Simulation summary

According to DD-r²SCANH, the neutral In vacancy (site 2 of 2) in ordered In0.6Al0.4N in R-3m (supercell of 40 atoms) has a computed widest gap near the Fermi level of 2.053 eV, a computed gap between filled and empty levels of 0.000 eV, a net spin moment of the cell of 3 μB and a largest spin moment on one atom of 0.187 μB. Experimentally, In0.6Al0.4N (alloy, P63mc) has an optical gap of 2.3 eV (film, 298 K, apparent gap, high residual carrier concentration, optical transmittance). At the DFT-HSE06 level, neutral interstitial Cl in RbCdInCl6 in P312 (supercell of 27 atoms) shows a computed widest gap near the Fermi level of 2.398 eV, a computed gap between filled and empty levels of 2.398 eV, a net spin moment of the cell of 1 μB and a largest spin moment on one atom of 0.651 μB. According to DFT-r2SCAN, Si at the Ga position (site 2 of 3) in ordered Ga0.625Al0.375Sb in Cm (10% Si substitution) has a computed widest gap near the Fermi level of 0.448 eV and a computed gap between filled and empty levels of 0.000 eV. According to DFT-PBEsol, Ta at the vanadium position in H2VO3 in C2/c (12.5% Ta substitution) has a computed widest gap near the Fermi level of 1.745 eV and a computed gap between filled and empty levels of 0.000 eV. According to DFT-HSE06, Gd6AsO8 in Cm (small pair separation) has a computed widest gap near the Fermi level of 2.669 eV, a computed gap between filled and empty levels of 2.669 eV, a net spin moment of the cell of 84 μB and a largest spin moment on one atom of 6.946 μB. According to DFT-PBEsol, the neutral Cd vacancy in MgCdZn2O4 in P-42m (supercell of 32 atoms) has a computed widest gap near the Fermi level of 0.982 eV and a computed gap between filled and empty levels of 0.000 eV. According to DFT-HSE06, the neutral Se vacancy in a sheet of InSbSeTe2 (supercell of 35 atoms) has a computed widest gap near the Fermi level of 0.985 eV and a computed gap between filled and empty levels of 0.985 eV. According to DFT-PBEsol, As substituting for Ga in rhombohedral LaGaO3 in R-3c (1 in 6) has a computed widest gap near the Fermi level of 1.888 eV and a computed gap between filled and empty levels of 1.888 eV. In the lab, undoped LaGaO3 (orthorhombic perovskite, Pnma) shows a band gap of 4.4 eV.